DFT results

Compound; Symmetry; Case; Theory; Remark; Result
K2Na2OI2; I4/mmm; -; r2SCAN; -; "a-axis lattice constant 5.268 Å; unit-cell parameter c 15.59 Å; density ρ 3.026 g/cm^3; average nearest-neighbor distance 2.597 Å; average nearest-neighbor distance for iodine atoms 3.125 Å"
In (indium metal); Fm-3m, #225; (001) surface, 16.8 Å thick film; PW91; doubtful; D(E) averaged from about 0.2 eV below to about 0.2 eV above EF 0.559 states/eV per atom
gallium aluminum arsenide (GaAl2As3); P3m1, #156; (11-20) surface, 4.0 Å thick film; PBE; -; calculated band gap 1.91 eV
ZnV2O6; C2; neutral Zn vacancy, 36-atom cell; PBEsol; -; "net spin magnetisation per cell 2 Bohr magnetons; highest spin magnetic moment among all atomic sites 0.194 Bohr magnetons"
Na2LiRh3O6; C2/m; P substituting for O (site 2 of 2), 1 in 18; HSE06; -; "calculated maximum gap around the Fermi energy 1.496 eV; calculated occupied-unoccupied gap 1.039 eV; net spin magnetisation per cell 1 Bohr magnetons; highest spin magnetic moment among all atomic sites 0.153 Bohr magnetons"
ruthenium nickel germanide (RuNiGe4); R-3m, #166; (11-20) surface, 6.1 Å thick film; r2SCAN; doubtful: it includes the strain energy of another functional's geometry; surface energy per unit area 1.02 J/m^2
IrNiSi2; Pmm2; (110) surface, 6.7 Å film; PBEsol; -; D(E) averaged from about 0.2 eV below to about 0.2 eV above EF 0.403 states/eV per atom
Al3P2As (010) surface; Imm2, #44; 11.8 Å thick film; PBE+D3; -; valence band maximum below the vacuum level 5.49 eV